GFN1-xTB (tight binding) predicts that a neutral C vacancy (site 2 of 6) in GeSi3C3Sn (P3m1) (48-atom cell) has a near-Fermi-level density of states (DOS, window half-width ≈ 0.4 eV) of 0.128 states/eV per atom. PET-OMat-S (machine-learned potential) gives HfNb2VN4 (P3m1) a modulus of rigidity (Hill average) of 136.8 GPa, an aggregate Young's modulus Y (VRH) of 355.1 GPa, a stiffness matrix element C11 of 499.1 GPa, a stiffness matrix element C12 of 178.4 GPa, a stiffness matrix element C13 of 183.7 GPa and a stiffness matrix element C33 of 555.0 GPa. DD-RSH-CAM predicts that Zn substituting for Au in Cs3Au2I (P4/mmm) (12.5% Zn) has a calculated energy gap between occupied and unoccupied states of 0.000 eV. DFT-HSE06 gives the (100) surface of NiSiSe (Pca21) (8.5 Å film) (remark: doubtful: it includes the strain energy of another functional's geometry) an E_surf of 0.8 J/m^2. BEEF-vdW predicts that TaMnPt6 (P4/mmm) has a magnetization M of 0.6 μB/atom. DFT-HSE06 predicts that a Mg3PtAu2(101) slab (P4/mmm) (thickness t = 9.1 Å) has a work function Φ of 3.8 eV. DFT-HSE06 gives substitutional Ta on the Ga site (2-fold site) in iron trigallide (P4_2/mnm) (on 1 of 24 sublattice sites) (remark: doubtful: it includes the strain energy of another functional's geometry) a ΔE_sub of 1.7 eV. PET-OMAD-S (machine-learned potential) predicts that MgHf3N (Cmcm) has an atomic volume of 17 Å³ per atom. DFT-PBEsol predicts that La2Pt3ZnSn4 (P-4m2) has an atomic volume of 22 Å³ per atom. PBEsol+DMFT predicts that Ga substituting for Ge in Zr3RuAl3Ge2 (P31m) (1 in 6) has a long-time d-shell moment in the paramagnet (maximum over sites) of 0.040 μ_B and a largest equal-time local magnetic moment of any d shell of 1.424 μ_B. DFT-HSE06 predicts that a neutral vacant La site (site 3 of 3) in La8GeSe7 (I4/mmm) (supercell of 32 atoms) has a near-Fermi-level density of states (DOS, window half-width ≈ 0.4 eV) of 0.378 states/eV per atom. DFT-HSE06 predicts that a Rh3NiGa2(11-20) slab (P-3m1) (thickness t = 4.2 Å) has a magnetization M of 0.3 μB/atom. DFT-HSE06 predicts that a Ba3Ti2O6(101) slab (I4/mmm) (thickness t = 3.9 Å) has a calculated energy band gap of 0.0 eV. HISS gives a neutral vacant N site in a sheet of GaBNP (supercell of 32 atoms) (remark: doubtful) an IP of 4.6 eV. DFT-r2SCAN predicts that Ba3In2Bi4 (C2/m) has an average distance from Bi to its 3 nearest neighbors of 3.171 Å. DFT-r2SCAN gives Fe substituting for Mg (site 2 of 2) in Mg3V2O8 (Cmce) (1 in 6) a net magnetic moment of the simulation cell (spin only) of 4 μ_B and a largest local spin magnetic moment μ_spin of 3.496 μ_B. LDA (VWN) predicts that H substituting for N in Co3N (P6322) (1 in 6) has a near-Fermi-level density of states (DOS, window half-width ≈ 0.4 eV) of 1.259 states/eV per atom, a spin polarization near E_F of -42.34 %, a net magnetic moment of the simulation cell (spin only) of 15.86 μ_B and a largest local spin magnetic moment μ_spin of 1.257 μ_B. BEEF-vdW gives a neutral vacant Fe site in quadruple perovskite SrFe4Cu3O12 (Im-3) (supercell of 40 atoms) a near-Fermi-level density of states (DOS, window half-width ≈ 0.4 eV) of 0.399 states/eV per atom, a spin polarization near E_F of -10.50 %, a net magnetic moment of the simulation cell (spin only) of 19.67 μ_B and a largest local spin magnetic moment μ_spin of 3.304 μ_B. MACE-MPA-0 (machine-learned potential) gives a neutral vacant La site in La2Ni4AuSb3 (P-4m2) (30-atom cell, μ_i = μ_i(pure element)) a ΔE_f of 4.0 eV. MACE-MPA-0 (machine-learned potential) gives Bi4YIn3O12 (P1) a K_0 of 81 GPa. vdW-DF2 predicts that a neutral vacant Sc site (site 2 of 3) in MgSc5Pt4 (P4/mmm) (supercell of 40 atoms) (remark: doubtful: a label or description may not fit the structure that was computed) has a near-Fermi-level density of states (DOS, window half-width ≈ 0.4 eV) of 0.792 states/eV per atom. DFT-PBEsol gives substitutional Mo on the Nb site in NbMnFeAl (F-43m) (on 1 of 8 sublattice sites) a ΔE_sub of 0.3 eV. DFT-r2SCAN predicts that substitutional Ge on the Ga site in Co7Ga (Fm-3m) (on 1 of 4 sublattice sites) (remark: doubtful) has a net magnetic moment of the simulation cell (spin only) of 47.19 μ_B. DFT (LDA) predicts that P substituting for O (4-fold site) in Mg2V2O7 (C2/m) (1 in 21) has a net magnetic moment of the simulation cell (spin only) of 1 μ_B and a largest local spin magnetic moment μ_spin of 0.288 μ_B.